Q: What does DFT-PBEsol give for a neutral Hf-on-Zr antisite in HfZrNb2N4 in P-6m2 (32-atom cell, from the pure elements)?
A: The E<sub>f</sub> is 0.12 eV.